First-principles data

The (010) surface of SrPd2Al (Pmmn) (13.7 Å film) was studied in GGA-PBEsol, where its specific surface energy equals 1.22 J/m².
A (311)-oriented surface of L12 TaCo3 (#221) (4.3 Å thin film) was studied in optB88-vdW, where its density of states within about 0.2 eV of the Fermi energy equals 1.416 states/eV per atom, its spin polarisation in the vicinity of the Fermi level equals -35.56 % and its largest atomic spin magnetic moment equals 1.167 μB.